Measurements on ZnO (P63mc) find a zone-centre LO phonon of 72 meV (approximate).
Q: What does r²SCAN give for ZnO (remark: the highest of several in any direction)?
A: The ωLO(q → 0) is 567 cm-1.

Task: estimate the B3LYP result for tetragonal KHF2 (remark: the highest of several in any direction).
Answer: ωLO(q → 0) 1665 cm-1

Task: estimate the RPBE result for tetragonal Na3SbS4 (space group P-421c) (remark: the highest of several in any direction).
Answer: ωLO(q → 0) 377 cm-1

Task: estimate the revPBE+D3 result for cubic SiP2O7 (space group Pa-3) (remark: the highest of several).
Answer: ωLO(q → 0) 1302 cm-1

Q: What does r²SCAN give for cubic ZrBaO3 (space group Pm-3m) (remark: the highest of several)?
A: The ωLO(q → 0) is 691 cm-1.

Q: What does RPBE give for BaMnO3 (space group P63mc) (remark: the highest of several in any direction)?
A: The ωLO(q → 0) is 634 cm-1.

Q: What does r²SCAN+D3 give for cryolite-type YK3F6 (space group P21/c) (remark: the highest of several in any direction)?
A: The ωLO(q → 0) is 475 cm-1.

Q: What does HSEsol give for CuAs2O4 (space group P42/mbc) (remark: the highest of several in any direction)?
A: The ωLO(q → 0) is 818 cm-1.

Task: estimate the LDA result for anti-ReO3 Cu3N (remark: the highest polar mode's; the same as its TO mode, since it is a metal in this method).
Answer: ωLO(q → 0) 703 cm-1

Task: estimate the r²SCAN0 result for SbSeI (space group Pnma) (remark: the highest of several in any direction).
Answer: ωLO(q → 0) 240 cm-1

Q: What does PBE+D3 give for VNdO4 (space group I41/amd) (remark: the highest of several in any direction)?
A: The ωLO(q → 0) is 929 cm-1.

Q: What does r²SCAN+rVV10 give for delafossite InCuO2 (space group R-3m) (remark: the highest of several in any direction)?
A: The ωLO(q → 0) is 724 cm-1.

Q: What does GGA-PBEsol give for wolframite-type WMnO4 (remark: the highest of several in any direction)?
A: The ωLO(q → 0) is 784 cm-1.

Q: What does PBE0 give for ZrS3 (space group P21/m) (remark: the highest of several in any direction)?
A: The ωLO(q → 0) is 562 cm-1.

Task: estimate the PBE+D3 result for rutile MgF2 (remark: the highest of several in any direction).
Answer: ωLO(q → 0) 601 cm-1

In experiments on EuF2 (Fm-3m), the zone-centre LO phonon is 347 cm⁻¹ (fluorite, 298 K).
Q: What does rev-vdW-DF2 give for cubic EuF2 (remark: the same as its TO mode, since it is a metal in this method)?
A: The ωLO(q → 0) is 173 cm-1.